Computed values

DFT-r2SCAN run on Co₄GaMn₃ in No. 139 finished: magnetic moment per atom = 1.52 μB/atom
r2SCAN+U run on NiO₇P₂ in No. 5 finished: magnetic moment per atom = 0.00 μB/atom
DFT-r2SCAN run on La4Co7Ge6 in Im-3m finished: magnetic moment per atom = 0.06 μB/atom
DFT-r2SCAN run on Bi₂MgRh₂ in No. 59 finished: magnetic moment per atom = 0.07 μB/atom
DFT-r2SCAN run on FeCoB in Pmma finished: magnetic moment per atom = 1.33 μB/atom
DFT-r2SCAN run on As₄CaFe₆ in No. 187 finished: magnetic moment per atom = 0.00 μB/atom
DFT-r2SCAN run on Ga₂Si₂Ti₅ in No. 64 finished: magnetic moment per atom = 0.00 μB/atom
DFT-r2SCAN run on O₆RhSr₂Zn in No. 87 finished: magnetic moment per atom = 0.00 μB/atom
DFT-r2SCAN run on C₂EuO₆Tl in No. 15 finished: magnetic moment per atom = 0.60 μB/atom
r2SCAN+rVV10 run on 4H-NbSe2 in P-6m2 finished: magnetic moment per atom = 0.02 μB/atom
DFT-r2SCAN run on Cu₂O₅Rb₆ in No. 8 finished: magnetic moment per atom = 0.15 μB/atom
r2SCAN+rVV10 run on Pu₃Rb₃SnTe₈ in No. 166 finished: magnetic moment per atom = 0.96 μB/atom